Simulation summary

bare monoclinic HfO2(-111) substrate, ordered monolayer of the carboxylic acid C19H38O2 (R-COOH → RCOO* + H*, R = octadecyl, H* on a surface anion), 4.58 molecules per square nanometre, with 2 in the computational cell
functional: optB88-vdW on rev-vdW-DF2 geometries
remark: not checked against measurements
reaction energy per molecule relative to the uncoated surface and gas-phase molecules (negative = favorable): -4.23 eV

clean anatase TiO2(101) surface, ordered monolayer of the carboxylic acid C13H10O2 (R-COOH → RCOO* + H*, R = biphenyl-4-yl, H* on a surface anion), 2.58 molecules per square nanometre, with 1 in the computational cell
functional: optB88-vdW on rev-vdW-DF2 geometries
remark: not checked against measurements
reaction energy per molecule relative to the uncoated surface and gas-phase molecules (negative = favorable): -2.16 eV

clean Cu(100), ordered monolayer of the phosphonic acid C12H27O3P (R-PO(OH)2 → RPO3* + H2, R = dodecyl), 5.26 molecules per square nanometre, with 2 in the computational cell
functional: optB88-vdW on rev-vdW-DF2 geometries
remark: not checked against measurements
reaction energy per molecule relative to the uncoated surface and gas-phase molecules (negative = favorable): -1.83 eV

clean W(110), ordered monolayer of the carboxylic acid C9H18O2 (R-COOH → RCOO* + ½ H2, R = octyl), 4.04 molecules per square nanometre, with 2 in the computational cell
functional: BEEF-vdW on rev-vdW-DF2 geometries
remark: not checked against measurements; a carboxylate has bent over, and binds through its carbon too
reaction energy per molecule relative to the uncoated surface and gas-phase molecules (negative = favorable): -2.20 eV

bare Mo(110), ordered monolayer of the sulfonic acid C18H38O3S (R-SO3H → RSO3* + ½ H2, R = octadecyl), 3.58 molecules per nm², 1 per cell
functional: rev-vdW-DF2
remark: not checked against measurements
reaction energy per molecule relative to the uncoated surface and gas-phase molecules (negative = favorable): -3.91 eV
reaction energy per unit area relative to the uncoated surface and gas-phase molecules (negative = favorable): -14.0 eV/nm²
work function of the surface without the monolayer: 4.82 eV

hydroxylated α-Al2O3(0001), with 15.3 bridging OH per nm², ordered monolayer of the silanetriol C8H20O3Si (O-H* + R-Si(OH)3 → O-Si(OH)2R* + H2O, R = octyl), 5.11 molecules per nm², 1 per cell
functional: rev-vdW-DF2
remark: not checked against measurements; the silanes aren't cross-linked
reaction energy per molecule relative to the uncoated surface and gas-phase molecules (negative = favorable): -0.57 eV
reaction energy per unit area relative to the uncoated surface and gas-phase molecules (negative = favorable): -2.9 eV/nm²

unmodified Cu2O (111) surface, ordered monolayer of the phosphonic acid C6H6F9O3P (R-PO(OH)2 → RPO3H* + H*, R = 1H,1H,2H,2H-perfluorohexyl, H* on a surface anion), 2.15 molecules per square nanometre, with 2 in the computational cell
functional: rev-vdW-DF2
remark: not checked against measurements; a non-stoichiometric surface may be more stable; a proton has passed between the heads, so the equation gives their average form; includes a rearrangement of the surface
reaction energy per molecule relative to the uncoated surface and gas-phase molecules (negative = favorable): -2.72 eV
reaction energy per unit area relative to the uncoated surface and gas-phase molecules (negative = favorable): -5.9 eV/nm²

clean Au(111), ordered monolayer of the carboxylic acid C9H18O2 (R-COOH → RCOO* + ½ H2, R = octyl), 4.58 molecules per square nanometre, with 1 in the computational cell
functional: BEEF-vdW on rev-vdW-DF2 geometries
remark: not checked against measurements; without the herringbone reconstruction
reaction energy per molecule relative to the uncoated surface and gas-phase molecules (negative = favorable): -0.01 eV
work function of the surface without the monolayer: 5.34 eV

clean Co(0001), ordered monolayer of the phosphonic acid C4H11O3P (R-PO(OH)2 → RPO3H* + ½ H2, R = butyl), 3.17 molecules per square nanometre, with 1 in the computational cell
functional: optB88-vdW on rev-vdW-DF2 geometries
remark: not checked against measurements
reaction energy per molecule relative to the uncoated surface and gas-phase molecules (negative = favorable): -2.15 eV

bare monoclinic ZrO2(-111) substrate, ordered monolayer of the thiol C2H6S (R-SH → RS* + H*, R = ethyl, H* on a surface anion), 4.51 molecules per square nanometre, with 2 in the computational cell
functional: BEEF-vdW on rev-vdW-DF2 geometries
remark: not checked against measurements; protons moved, so the layer isn't quite the equation's product
reaction energy per molecule relative to the uncoated surface and gas-phase molecules (negative = favorable): -0.81 eV

unmodified TiN (100) surface, ordered monolayer of the thiol C18H38S (R-SH → RS* + ½ H2, R = octadecyl), 4.48 molecules per square nanometre, with 2 in the computational cell
functional: BEEF-vdW on rev-vdW-DF2 geometries
remark: not checked against measurements
reaction energy per molecule relative to the uncoated surface and gas-phase molecules (negative = favorable): -2.01 eV
work function of the surface without the monolayer: 3.14 eV

α-quartz SiO2(0001) with 9.7 geminal silanols per nm², ordered monolayer of the silanetriol C4H12O3Si (O-H* + R-Si(OH)3 → O-Si(OH)2R* + H2O, R = butyl), 3.25 molecules per nm², 2 per cell
functional: rev-vdW-DF2
remark: not checked against measurements; the silanes aren't cross-linked; includes a rearrangement of the surface
reaction energy per molecule relative to the uncoated surface and gas-phase molecules (negative = favorable): -0.68 eV
reaction energy per unit area relative to the uncoated surface and gas-phase molecules (negative = favorable): -2.2 eV/nm²

bare Ru(0001), ordered monolayer of the thiol C12H23F3S (R-SH → RS* + ½ H2, R = 12,12,12-trifluorododecyl), 3.97 molecules per nm², 1 per cell
functional: BEEF-vdW on rev-vdW-DF2 geometries
remark: not checked against measurements
reaction energy per molecule relative to the uncoated surface and gas-phase molecules (negative = favorable): -2.53 eV
work function of the surface without the monolayer: 5.23 eV